Computed values

Compound, Space group, System, Functional, Remark, Result
CH3CH2C–H bond-breaking step CH3CH2CH* → CH3CH2C* + H* on Al-terminated D023-ZrAl3(110), -, -, harmonic transition-state theory on rev-vdW-DF2, this method missed its lab check on barriers, "log10 of the forward rate constant in s⁻¹ (200 °C) 2.7; log10 of the forward rate constant in s⁻¹ (300 °C) 4.5; log10 of the forward rate constant in s⁻¹ (400 °C) 5.9; log10 of the backward rate constant in s⁻¹ (300 °C, per site at unit coverages) 8.0"
wurtzite GaN, -, "Au-for-Ga substitution (AuGa), charge 0, spin 1, about Cs symmetry, nucleus: Ga with 4 N at 1.93 to 1.96 Å, 3.12 Å from the atom with the most spin, mean of 2 alike", PBEsol on HSE06 geometries, the ground state is unsure, quadrupole coupling eQVzz/h of ⁶⁹Ga 6.03 MHz; net spin on the atom (in its Voronoi cell) 0.007 electrons
pair of neutral Ti and Cs atoms in vacuum, -, "lowest electronic state found, head-on collision, by centre-of-mass energy", scalar-relativistic CCSD(T), not checked against measurements; a point of its curve is missing, distance of closest approach (at 30 eV) 1.488 Å
"In-Ga-Zn oxide (amorphous, 1:3:6 metal atomic ratio)", -, "Zn atom (bonded to 4 O; 2.95 Å from the defect) at an O vacancy with one H 2.9 Å away (charge -1; as H on metal; the missing O was bonded to 1 Ga and 3 Zn; the metals nearest to the vacant site are Zn at 1.7 Å, Ga at 1.7 Å, Zn at 1.7 Å, Zn at 2.6 Å and Zn at 2.9 Å)", r²SCAN, "not checked against measurements; a learned potential made the glass; metals trap two of the electrons, and in HSE06 such forms are almost never as stable as charge +1; without the cell's charged background, about 0.2 eV higher per unit of positive charge; with the core hole its sign may differ", initial-state Zn 1s binding-energy shift (relative to its element's mean in the defect-free film) -0.28 eV; initial-state Zn 1s binding-energy shift (relative to the same atom without the defect) 0.02 eV
low-cristobalite SiO2(101) (single-silanol coverage: 4.9 nm⁻²), -, "band of the skeletal bend at C bonded to three C and Hf (mixed with the skeletal bend at CH bonded to two C and Hf; 2 modes per cell) at the reacting site after the step O-H* + Hf(MeCp)2Me(OMe) → O-Hf(MeCp)2Me* + MeOH, 1.6 nm² cell", rev-vdW-DF2, not checked against measurements; the product may have lower forms, "infrared intensity (per cell, field normal to the surface) 2.4 km/mol"
TiN, No. 225, "C interstitial (C_i), another low site, C takes a site of N and pushes that atom out, C next to 1 N, host N displaced off the lattice sites, 0.44 Å from the nearest ideal N site", r2SCAN+rVV10 on rescaled r2SCAN geometries, not checked against measurements, "relative energy (above r2SCAN's most stable site, which has C next to 1 N, host N displaced off the lattice sites; without zero-point energy) 0.16 eV"
non-crystalline In-Zn oxide of metal composition In:Zn = 1:1, -, "O atom (bonded to 3 In and 1 Zn at 2.05 to 2.40 Å), defect-free, quenched sample 5", r2SCAN with semicore states, such values missed their lab check; a learned potential made the glass, quadrupole coupling C_Q of ¹⁷O 3.82 MHz
"In-Ga-Zn oxide (amorphous, 10:1:1 metal atomic ratio)", -, "O atom (bonded to 4 In; 2.63 Å from the defect) at interstitial H (charge +1; as a hydroxyl; nearest metals In at 2.8 Å, In at 2.9 Å, In at 2.9 Å, In at 3.0 Å and In at 3.0 Å)", r²SCAN, "not checked against measurements; a learned potential made the glass; includes a lasting rearrangement of the glass; without the cell's charged background, about 0.2 eV higher per unit of positive charge; with the core hole its sign may differ", initial-state O 1s binding-energy shift (relative to its element's mean in the defect-free film) 0.05 eV; initial-state O 1s binding-energy shift (relative to the same atom without the defect) -0.47 eV